Calculations on BaMgYTaO6 in F-43m with BEEF-vdW (remark: without LO-TO splitting) yield a highest zone-center phonon of 814 cm-1.

Calculations on K2CdSnI6 in R3 with PET-OMAD-S (machine-learned potential) (remark: without LO-TO splitting) yield a highest zone-center phonon of 115 cm-1.

With DFT (PBEsol), we obtain for Rb2Al2As2O in C2/m (remark: without LO-TO splitting) a highest zone-center phonon of 812 cm-1.

Calculations on Mg7NiO8 in P4/mmm with rigid-ion Morse (force field) (remark: without LO-TO splitting) yield a highest zone-center phonon of 670 cm-1.

With PET-OMat-S (machine-learned potential), we obtain for Nb10Si6C in P-31m (remark: without LO-TO splitting) a highest zone-center phonon of 543 cm-1.

Calculations on GeSb2Se2Te2 in R-3m with DFT-LDA (remark: without LO-TO splitting) yield a highest zone-center phonon of 174 cm-1.

Calculations on Pb2SO in Pmma with WC (remark: without LO-TO splitting) yield a highest zone-center phonon of 299 cm-1.

Calculations on Cu2Mo2O7 in P-1 with PBE0-1/3 (remark: without LO-TO splitting) yield a highest zone-center phonon of 1018 cm-1.